Calculated properties

1. B2AsSb [R3m]: DFT-r2SCAN direction-averaged hole mass m_h (harmonic mean) 0.210 m_0